DFT results

| Compound | System | Method | Remark | Result |
|---|---|---|---|---|
| reaction Al(acac)(CH3)2* → Al(CH3)2* + acac* on Al-terminated RuAl(100) | acac: acetylacetonate | harmonic transition-state theory on optB88-vdW//rev-vdW-DF2 | the same calculation in rev-vdW-DF2 missed its lab check on barriers; DFT didn't follow the whole path | log10 of the forward rate constant in s⁻¹ (200 °C) -7.9; log10 of the forward rate constant in s⁻¹ (300 °C) -3.9; log10 of the forward rate constant in s⁻¹ (400 °C) -1.1; log10 of the backward rate constant in s⁻¹ (300 °C, per site at unit coverages) 10.0; log10 of the reaction probability per collision from the gas (300 °C) -0.2 |
| the reaction cyclo[C(CHCH)CHCHCHCH]* → cyclo[C(CCH)CHCHCHCH]* + H* on Mo(110) | - | harmonic transition-state theory on r²SCAN+rVV10//rev-vdW-DF2 | the same calculation in rev-vdW-DF2 missed its lab check on barriers | log10 of the forward rate constant in s⁻¹ (200 °C) 7.8; log10 of the forward rate constant in s⁻¹ (300 °C) 8.7; log10 of the forward rate constant in s⁻¹ (400 °C) 9.4; log10 of the backward rate constant in s⁻¹ (300 °C, per site at unit coverages) 3.9 |
| the reaction CH3CH(CH3)NC(CH3)(O)NCH(CH3)CH3* + O* → CH3CH(CH3)NC(CH3)(O)NC(CH3)CH3* + OH* on Co(0001) | - | harmonic transition-state theory on optB88-vdW//rev-vdW-DF2 | the same calculation in rev-vdW-DF2 missed its lab check on barriers | log10 of the forward rate constant in s⁻¹ (200 °C, per site at unit coverages) -0.7; log10 of the forward rate constant in s⁻¹ (300 °C, per site at unit coverages) 1.6; log10 of the forward rate constant in s⁻¹ (400 °C, per site at unit coverages) 3.3; log10 of the backward rate constant in s⁻¹ (300 °C, per site at unit coverages) 0.3 |
| loss of SiH from cyclo[CH(SiH)CHCHCHCH](a) to give Cp(a) + SiH(a) on tetragonal-phase MoSi$_{2}$ (Si-terminated (112) surface) | - | harmonic transition-state theory on RPBE//rev-vdW-DF2 | the surface itself rearranges; the saddle has no imaginary mode on a rigid slab | log10 of the forward rate constant in s⁻¹ (200 °C) 12.4; log10 of the forward rate constant in s⁻¹ (300 °C) 13.0; log10 of the forward rate constant in s⁻¹ (400 °C) 13.1; log10 of the backward rate constant in s⁻¹ (300 °C, per site at unit coverages) 12.0 |
| decomposition of chemisorbed or physisorbed Al(C$_{2}$H$_{5}$)$_{3}$F to surface-bound Al(C$_{2}$H$_{5}$)$_{3}$ and F on Al/Ir-terminated IrAl(110) | - | harmonic transition-state theory on rev-vdW-DF2 | this method missed its lab check on barriers; a bond is so stretched that an adsorbate may be little more than its pieces | log10 of the forward rate constant in s⁻¹ (200 °C) -1.6; log10 of the forward rate constant in s⁻¹ (300 °C) 1.0; log10 of the forward rate constant in s⁻¹ (400 °C) 2.9; log10 of the backward rate constant in s⁻¹ (300 °C, per site at unit coverages) 3.7 |
| CCH$_{2}$CH$_{2}$CH(O)CHC + O → CCH$_{2}$CHCH(O)CHC + OH reaction with all species adsorbed on Ru(0001) | - | harmonic transition-state theory on RPBE//rev-vdW-DF2 | - | log10 of the forward rate constant in s⁻¹ (200 °C, per site at unit coverages) -8.6; log10 of the forward rate constant in s⁻¹ (300 °C, per site at unit coverages) -4.7; log10 of the forward rate constant in s⁻¹ (400 °C, per site at unit coverages) -2.0; log10 of the backward rate constant in s⁻¹ (300 °C, per site at unit coverages) 3.9 |
| reaction SiCH3* → CH3* + Si* on Si-terminated ZrSi2(021) (axes c < a < b) | - | harmonic transition-state theory on r²SCAN+rVV10//rev-vdW-DF2 | the same calculation in rev-vdW-DF2 missed its lab check on barriers | log10 of the forward rate constant in s⁻¹ (200 °C) -7.1; log10 of the forward rate constant in s⁻¹ (300 °C) -3.7; log10 of the forward rate constant in s⁻¹ (400 °C) -1.3; log10 of the backward rate constant in s⁻¹ (300 °C, per site at unit coverages) -5.5 |
| BHOC(CF$_{3}$)(CHC(CF$_{3}$)(O))* → hfac* + BH* on Cu(111) | hfac: hexafluoroacetylacetonate | harmonic transition-state theory on r²SCAN+rVV10//rev-vdW-DF2 | the same calculation in rev-vdW-DF2 missed its lab check on barriers | log10 of the forward rate constant in s⁻¹ (200 °C) -1.2; log10 of the forward rate constant in s⁻¹ (300 °C) 1.5; log10 of the forward rate constant in s⁻¹ (400 °C) 3.3; log10 of the backward rate constant in s⁻¹ (300 °C, per site at unit coverages) 8.5 |
| reaction AlH(Me-amd)* → Al(Me-amd)* + H* on Al/Sc-terminated Al3Sc(111) | Me-amd: N,N'-dimethylacetamidinate | harmonic transition-state theory on RPBE//rev-vdW-DF2 | - | log10 of the forward rate constant in s⁻¹ (200 °C) 8.7; log10 of the forward rate constant in s⁻¹ (300 °C) 9.6; log10 of the forward rate constant in s⁻¹ (400 °C) 10.1; log10 of the backward rate constant in s⁻¹ (300 °C, per site at unit coverages) 12.9 |
| CCN(a) → CN(a) + C(a), CoAl(110), Al/Co termination | - | harmonic transition-state theory on optB88-vdW//rev-vdW-DF2 | the same calculation in rev-vdW-DF2 missed its lab check on barriers | log10 of the forward rate constant in s⁻¹ (200 °C) 0.3; log10 of the forward rate constant in s⁻¹ (300 °C) 2.5; log10 of the forward rate constant in s⁻¹ (400 °C) 4.0; log10 of the backward rate constant in s⁻¹ (300 °C, per site at unit coverages) -1.0 |
| CHCCCHCHC(ads) → CCHCHC(ads) + CHC(ads) on O-covered Ir(211), initial O coverage 5.5 atoms nm⁻² | 1.09 nm² cell | harmonic transition-state theory on RPBE//rev-vdW-DF2 | the barrier may be far too high, as the top wasn't joined to the reactant; no saddle, as the path falls straight to the products | log10 of the forward rate constant in s⁻¹ (200 °C) -1.6; log10 of the forward rate constant in s⁻¹ (300 °C) 0.9; log10 of the forward rate constant in s⁻¹ (400 °C) 2.6; log10 of the backward rate constant in s⁻¹ (300 °C, per site at unit coverages) -5.3 |
| the reaction CH3NH* → CH3* + NH* on Sc/Si-terminated ScSi(010) (axes c < a < b) | - | harmonic transition-state theory on rev-vdW-DF2 | this method missed its lab check on barriers | log10 of the forward rate constant in s⁻¹ (200 °C) -4.6; log10 of the forward rate constant in s⁻¹ (300 °C) -1.4; log10 of the forward rate constant in s⁻¹ (400 °C) 0.8 |